DFT results

orthorhombic Mn₃Fe₂RuAs₃ (space group Amm2), +0.8% uniaxial strain parallel to [100]; DFT-PBE; density of states within about 0.2 eV of the Fermi level 0.442 states/eV per atom; spin polarisation near the Fermi level -44.79 %; largest spin moment on one atom 3.164 μB; energy relative to the unstrained cell 0.198 meV/atom; uniaxial stress, positive in tension 0.637 GPa
trigonal LaCrSeO₆ (space group P3̄1c); DFT (r2SCAN); magnetic moment 0.3 μB/atom
monoclinic Ga₃AlN₄ (space group C2/m), fixed Sc₃AlN₄ cell; DFT (r2SCAN); electron effective mass 0.24 m_e
tetragonal RuNiSi₂ (space group P4/mmm); SevenNet-l3i5 (machine-learned potential); bulk modulus 250 GPa